When a lead-for-tin substitution (PbSn) in ordered Ta0.5Nb0.5Sn2 (I4/mcm, #140) (substituted fraction x = 1/16) is calculated with DFT (PBEsol), the mean density of states in a window of roughly ±0.4 eV centred on EF is 0.578 states/eV per atom.
When a palladium-for-copper substitution (PdCu) (next to 5 In and 9 Ni) in Ni5Cu3In4 (P3m1, #156) (substituted fraction x = 1/9) is calculated with r2SCAN+rVV10, the mean density of states in a window of roughly ±0.4 eV centred on EF is 0.537 states/eV per atom.
When a neutral rhodium antisite on the gallium site (RhGa) (site 3 of 3) in Sr2Rh3CuGa4 (P-4m2, #115) (cell size N_atoms = 30) is calculated with DFT (PBEsol), the mean density of states in a window of roughly ±0.4 eV centred on EF is 0.545 states/eV per atom.
When Ce3AlN (Pm-3m, #221) is calculated with DFT (PBEsol), the mean density of states in a window of roughly ±0.4 eV centred on EF is 2.685 states/eV per atom, the spin polarization around the Fermi energy is 34.28 % and the highest spin moment of any atom is 0.468 μ_B.
When an aluminum-for-gallium substitution (AlGa) in SrMgZnGa2 (I-4m2, #119) (x_Al = 25%) is calculated with PBEsol+D3(BJ), the mean density of states in a window of roughly ±0.4 eV centred on EF is 0.424 states/eV per atom.
We ran DFT (PBEsol) on an iron-for-platinum substitution (FePt) in Hf6PtBi (Pm-3, #200) (substituted fraction x = 1/4) and found that its mean density of states in a window of roughly ±0.4 eV centred on EF is 0.969 states/eV per atom, its spin polarization around the Fermi energy is -8.03 %, its total magnetic moment per cell is 1.031 μ_B and its highest spin moment of any atom is 1.619 μ_B.
We ran HSEsol on a manganese-for-molybdenum substitution (MnMo) in MoPt3 (P4/mmm, #123) (substituted fraction x = 1/9) and found that its mean density of states in a window of roughly ±0.4 eV centred on EF is 0.543 states/eV per atom, its spin polarization around the Fermi energy is 1.97 %, its total magnetic moment per cell is 4.249 μ_B and its highest spin moment of any atom is 4.234 μ_B.
When a gold-for-silver substitution (AuAg) in AgBiF5 (C2/c, #15) (substituted fraction x = 1/4) is calculated with WC, the mean density of states in a window of roughly ±0.4 eV centred on EF is 0.216 states/eV per atom.
We ran r2SCAN meta-GGA on a tungsten-for-silver substitution (WAg) in Ti2Ag (I4/mmm, #139) (substituted fraction x = 1/9) and found that its mean density of states in a window of roughly ±0.4 eV centred on EF is 0.644 states/eV per atom.
When Mg2Cu3P (P63/mmc, #194) is calculated with r2SCAN+D3(BJ), the mean density of states in a window of roughly ±0.4 eV centred on EF is 0.191 states/eV per atom.
We ran r2SCAN meta-GGA on Ca2Cu4ZnGa3 (P-4m2, #115) and found that its mean density of states in a window of roughly ±0.4 eV centred on EF is 0.443 states/eV per atom.
We ran r2SCAN meta-GGA on a neutral vacancy on the chromium sublattice (v_Cr) (site 3 of 3) in V3Cr5 (Cmmm, #65) (cell size N_atoms = 32) and found that its mean density of states in a window of roughly ±0.4 eV centred on EF is 0.858 states/eV per atom.
When a neutral monovacancy (VAl) (site 2 of 2) in dhcp Al (P63/mmc, #194) (cell size N_atoms = 36) is calculated with DFT (PBEsol) (remark: doubtful), the mean density of states in a window of roughly ±0.4 eV centred on EF is 0.380 states/eV per atom.
We ran HSE06 hybrid DFT on a neutral Zn vacancy (next to 5 Ag, 2 La and 5 Zn) in LaAg5Zn7 (C2) (26-atom cell) and found that its mean density of states in a window of roughly ±0.4 eV centred on EF is 0.367 states/eV per atom.
When ZrN (P-62m, #189) is calculated with HSE06 hybrid DFT, the mean density of states in a window of roughly ±0.4 eV centred on EF is 0.449 states/eV per atom.
When a hafnium-for-titanium substitution (HfTi) in Ni3Sn-type Ti3In (substituted fraction x = 1/18) is calculated with HSE06 hybrid DFT, the mean density of states in a window of roughly ±0.4 eV centred on EF is 0.666 states/eV per atom.
When AgPd11Cu4B2 (Pm) (far pair) is calculated with optB88-vdW (remark: doubtful: the cells may differ in a second way, such as a distortion that only some of them made, so their differences needn't come from the stated change), the mean density of states in a window of roughly ±0.4 eV centred on EF is 0.458 states/eV per atom.
We ran DFT (PBEsol) on CaYPd6 (P4/mmm) and found that its mean density of states in a window of roughly ±0.4 eV centred on EF is 0.776 states/eV per atom.
When Cu2SiTe4 (P-42m, #111) is calculated with TM, the mean density of states in a window of roughly ±0.4 eV centred on EF is 0.669 states/eV per atom.
We ran MS1 on neutral interstitial hydrogen (H_i) in Hf2Zr2TaS10 (P-3m1, #164) (cell size N_atoms = 45) and found that its mean density of states in a window of roughly ±0.4 eV centred on EF is 0.285 states/eV per atom.
When Ag12GaSn3 (P4/mmm) is calculated with AM05, the mean density of states in a window of roughly ±0.4 eV centred on EF is 0.303 states/eV per atom.
When a neutral native zirconium interstitial (Zr_i) in Hf2ZrRh (P4/mmm, #123) (cell size N_atoms = 32) is calculated with HSE06 hybrid DFT, the mean density of states in a window of roughly ±0.4 eV centred on EF is 0.725 states/eV per atom.
When W substituting for Ti (site 1 of 3) in NbTi5C6 (P-3m1) (1 in 20) is calculated with HSE06 hybrid DFT, the mean density of states in a window of roughly ±0.4 eV centred on EF is 0.192 states/eV per atom.
We ran DFT (PBEsol) on Ir2Pd2CoNi3Si4 (Fmm2, #42) and found that its mean density of states in a window of roughly ±0.4 eV centred on EF is 0.537 states/eV per atom, its G_VRH is 74.35 GPa, its E_VRH is 202.0 GPa, its maximum zone-centre phonon frequency ω_max of the modelled cell is 448.8 cm-1, its enthalpy of mixing ΔH_mix from the P4mm end members IrPdNi2Si2 and IrPdCo2Si2 is -3.067 meV/atom and its Hill-averaged Poisson ratio is 0.359.
We ran r2SCAN+SOC on PtAu2Zn (P4mm, #99) and found that its mean density of states in a window of roughly ±0.4 eV centred on EF is 0.301 states/eV per atom.
When L12 Pt3Ag is calculated with WC, the mean density of states in a window of roughly ±0.4 eV centred on EF is 0.911 states/eV per atom.
We ran HSE06 hybrid DFT on a neutral Si vacancy (site 4 of 4) in Zr3NbSi4C8 (Pm) (32-atom cell) (remark: doubtful: the average over energy may be far from the value at the Fermi level itself, and can even change the other way) and found that its mean density of states in a window of roughly ±0.4 eV centred on EF is 0.104 states/eV per atom.
When Hf3Ge2 (P4/mbm, #127) is calculated with DFT (PBEsol), the mean density of states in a window of roughly ±0.4 eV centred on EF is 0.645 states/eV per atom.
When a nickel-for-copper substitution (NiCu) in NbCo2Cu (Fm-3m, #225) (substituted fraction x = 1/8) is calculated with HLE17, the mean density of states in a window of roughly ±0.4 eV centred on EF is 0.619 states/eV per atom.
When BaAgPb (Cmcm, #63) is calculated with r2SCAN meta-GGA, the mean density of states in a window of roughly ±0.4 eV centred on EF is 0.886 states/eV per atom.
We ran r2SCAN meta-GGA on V (Im-3m) and found that its mean density of states in a window of roughly ±0.4 eV centred on EF is 1.614 states/eV per atom.
We ran MS-PBEl on Zr5Al2Sb (Fmmm, #69) and found that its mean density of states in a window of roughly ±0.4 eV centred on EF is 1.079 states/eV per atom.